Computed values

Fe3MgSn2 [P6/mmm] was studied in GGA-PBEsol, where its minimum optical phonon frequency ω_min at the Γ point (imaginary modes negative) equals 51.81 cm-1.
ZrSn2S3Se3 [P3m1] (-1% isotropic strain within the (0001) plane) was studied in PET-OMat-S+D3(BJ) (machine-learned potential), where its minimum optical phonon frequency ω_min at the Γ point (imaginary modes negative) equals 20.31 cm-1.